Calculated properties

| crystal | space group | case | theory | remark | result |
|---|---|---|---|---|---|
| ordered Ge$_{0.875}$Si$_{0.125}$ | P3m1 | -0.75% uniaxial strain along [11-20] | PET-OMAD-S (machine-learned potential) | - | energy relative to the unstrained cell 0.466 meV/atom; uniaxial stress, positive in tension -0.872 GPa |
| GaIn$_{5}$AsP$_{2}$Sb$_{3}$ | Pm | +1.8% shear strain between [010] and [001] | DFT (PBEsol) | - | energy relative to the unstrained cell 0.622 meV/atom; shear stress 0.378 GPa |
| Ag2Cu2OS | Cmm2 | -3% uniaxial strain along [100], other dimensions held | SevenNet-l3i5 (machine-learned potential) | doubtful: it relaxed to a cell whose proportions differ from the given one's by over 8% | energy relative to the unstrained cell 2.870 meV/atom; uniaxial stress, positive in tension -1.758 GPa |
| ordered Ge$_{0.875}$Sn$_{0.125}$ | P3m1 | -3% biaxial strain in the (0001) plane | DFT (PBE) | - | energy relative to the unstrained cell 20.74 meV/atom; mean in-plane stress, positive in tension -4.318 GPa |
| ordered Sn$_{0.5}$Si$_{0.5}$O$_{2}$ | C2 | +1.6% uniaxial strain along [010], other dimensions held | SevenNet-0 (machine-learned potential) | - | energy relative to the unstrained cell 0.643 meV/atom; uniaxial stress, positive in tension 0.686 GPa |
| GeSi$_{2}$N$_{4}$ | Pm | +2.25% shear strain between [001] and [010] | DFT (PBEsol) | - | energy relative to the unstrained cell 1.479 meV/atom; shear stress 1.892 GPa |
| rutile titanium dioxide | P4$_{2}$/mnm | -0.5% biaxial strain in the (001) plane | r2SCAN+D3(BJ) | - | energy relative to the unstrained cell 0.634 meV/atom; mean in-plane stress, positive in tension -2.001 GPa |
| ordered W$_{0.5}$Mo$_{0.5}$Co$_{3}$ | P$\bar{6}$m2 | +1% biaxial strain in the (0001) plane | EAM (force field) | - | energy relative to the unstrained cell 2.605 meV/atom; mean in-plane stress, positive in tension 3.335 GPa |
| ordered Ba$_{0.5}$Sr$_{0.5}$HfO$_{3}$ | P4/mmm | -0.8% biaxial strain in the (001) plane | DFT (PBE) | - | energy relative to the unstrained cell 2.377 meV/atom; mean in-plane stress, positive in tension -3.090 GPa |
| VZrN$_{2}$ | P4/mmm | +2.25% uniaxial strain along [110], other dimensions held | CHGNet 0.3.0 (machine-learned potential) | - | energy relative to the unstrained cell 5.369 meV/atom; uniaxial stress, positive in tension 6.140 GPa |
| LiC | Immm | +4.5% biaxial strain in the (001) plane | PBE+D3(BJ) | - | energy relative to the unstrained cell 17.93 meV/atom; mean in-plane stress, positive in tension 5.251 GPa |
| ordered Mg$_{0.2}$Cd$_{0.2}$Zn$_{0.6}$O | R3m | +3% biaxial strain in the (10-10) plane, other dimensions held | SevenNet-l3i5+D3(BJ) (machine-learned potential) | - | energy relative to the unstrained cell 20.01 meV/atom; mean in-plane stress, positive in tension 7.777 GPa |
| Ag2CuAl | P3m1 | +0.8% uniaxial strain along [11-20] | EAM (force field) | - | energy relative to the unstrained cell 0.310 meV/atom; uniaxial stress, positive in tension 0.776 GPa |
| RuAs$_{4}$ | P2$_{1}$/c | -2% biaxial strain in the (100) plane | PET-MAD-S 1.6 (machine-learned potential) | - | energy relative to the unstrained cell 9.996 meV/atom; mean in-plane stress, positive in tension -4.282 GPa |
| FeB-type titanium monosilicide | - | -1.5% uniaxial strain along [100] | PET-MAD-S 1.6 (machine-learned potential) | - | energy relative to the unstrained cell 1.737 meV/atom; uniaxial stress, positive in tension -2.458 GPa |
| Rh$_{3}$YC | Pm$\bar{3}$m | -1.5% uniaxial strain along [111] | DFT (PBEsol) | - | energy relative to the unstrained cell 2.317 meV/atom; uniaxial stress, positive in tension -3.449 GPa |
| CdI2-type hafnium disulfide | - | +1.6% biaxial strain in the (0001) plane | PBE+D3(BJ) | - | energy relative to the unstrained cell 5.454 meV/atom; mean in-plane stress, positive in tension 2.573 GPa |
| wurtzite AlN | P63mc | -2.25% uniaxial strain along [11-20], other dimensions held | rev-vdW-DF2 | - | energy relative to the unstrained cell 6.550 meV/atom; uniaxial stress, positive in tension -8.971 GPa |
| GaB$_{5}$P$_{6}$ | Cm | -0.75% biaxial strain in the (001) plane | DFT (PBE) | - | energy relative to the unstrained cell 1.832 meV/atom; mean in-plane stress, positive in tension -2.920 GPa |
| melilite-type MgSr$_{2}$Ge$_{2}$O$_{7}$ | - | -0.5% uniaxial strain along [001] | rigid-ion Morse (force field) | - | energy relative to the unstrained cell 0.075 meV/atom; uniaxial stress, positive in tension -0.326 GPa |
| LaHO$_{2}$ | P2$_{1}$/m | -4.5% biaxial strain in the (001) plane, other dimensions held | PET-MAD-S 1.6 (machine-learned potential) | - | energy relative to the unstrained cell 35.34 meV/atom; mean in-plane stress, positive in tension -10.38 GPa |
| coesite (silica) | - | +2.25% biaxial strain in the (001) plane, other dimensions held | PET-OMat-S (machine-learned potential) | - | energy relative to the unstrained cell 9.192 meV/atom; mean in-plane stress, positive in tension 5.620 GPa |
| tricalcium tungstate | R$\bar{3}$ | -2% biaxial strain in the (0001) plane | r2SCAN meta-GGA | - | energy relative to the unstrained cell 6.899 meV/atom; mean in-plane stress, positive in tension -3.781 GPa |
| Ta$_{2}$SrNaO$_{6}$ | Cmmm | +1% biaxial strain in the (001) plane | PET-OMAD-S (machine-learned potential) | doubtful | energy relative to the unstrained cell 2.203 meV/atom; mean in-plane stress, positive in tension 3.060 GPa |
| HfO2 | P42/nmc | -1% biaxial strain in the (001) plane | SCAN | - | energy relative to the unstrained cell 4.973 meV/atom; mean in-plane stress, positive in tension -6.638 GPa |
| zinc-blende ZnS | - | -0.5% uniaxial strain along [110] | PET-MAD-S 1.6 (machine-learned potential) | - | energy relative to the unstrained cell 0.136 meV/atom; uniaxial stress, positive in tension -0.460 GPa |
| NiK$_{2}$As$_{2}$ | Cmcm | +2.4% biaxial strain in the (100) plane | DFT-LDA | - | energy relative to the unstrained cell 5.319 meV/atom; mean in-plane stress, positive in tension 1.470 GPa |
| ZrSnS4 | P2/m | -1% uniaxial strain along [001] | DFT-LDA | - | energy relative to the unstrained cell 0.715 meV/atom; uniaxial stress, positive in tension -1.071 GPa |
| ordered ZrNCl$_{0.5}$Br$_{0.5}$ | Pmm2 | +0.8% biaxial strain in the (001) plane | PBE+D3(BJ) | - | energy relative to the unstrained cell 1.537 meV/atom; mean in-plane stress, positive in tension 1.578 GPa |
| TiNbHf$_{2}$O$_{8}$ | P$\bar{4}$2m | +0.75% biaxial strain in the (001) plane | SevenNet-0 (machine-learned potential) | - | energy relative to the unstrained cell 1.417 meV/atom; mean in-plane stress, positive in tension 2.767 GPa |
| Sn$_{2}$GePb | P3m1 | -3% uniaxial strain along [0001] | rev-vdW-DF2 | doubtful | energy relative to the unstrained cell 6.046 meV/atom |
| α-platinum dioxide | P$\bar{3}$m1 | +2.4% biaxial strain in the (0001) plane | DFT-LDA | - | energy relative to the unstrained cell 18.26 meV/atom; mean in-plane stress, positive in tension 11.22 GPa |